SnGeSi6 [Cm] (ordered Cm structure with 50% unlike-atom pairs) was studied in LDA, where its mean atomic volume equals 21.3 Å³ per atom.
Within PET-OMat-S+D3(BJ) (machine-learned potential), Rb2AgInCl6 double perovskite is found to have a mean atomic volume of 28.1 Å³ per atom.
Pd2GeSi [P4mm] was studied in PBEsol, where its mean atomic volume equals 14.7 Å³ per atom.
Within PBEsol, BaBiO2Br [I4mm] (-2% [110] uniaxial strain) is found to have a mean atomic volume of 22.0 Å³ per atom.
Within PBEsol, TiTa3Co8 [P-4m2] is found to have a mean atomic volume of 12.1 Å³ per atom.
NbMo3S8 [P-6m2] (+1.5% [0001] uniaxial strain) was studied in GFN1-xTB (tight binding) (remark: doubtful: it relaxed to a cell whose proportions differ from the given one's by over 8%), where its mean atomic volume equals 17.6 Å³ per atom.
Within PBE, Fe6GaSn [P-6m2] (at 5 GPa) is found to have a mean atomic volume of 12.7 Å³ per atom.
NbWO5 [Amm2] was studied in WC, where its mean atomic volume equals 13.6 Å³ per atom.
WMoCoB2 [Cmmm] was studied in PBEsol, where its mean atomic volume equals 10.1 Å³ per atom.
AgOsCa2O6 [Fm-3m] was studied in PBE, where its mean atomic volume equals 13.9 Å³ per atom.
InAlO2 [R-3m] was studied in CHGNet 0.3.0 (machine-learned potential), where its mean atomic volume equals 12.3 Å³ per atom.
ScV3As5 [P-62m] was studied in PBEsol, where its mean atomic volume equals 22.7 Å³ per atom.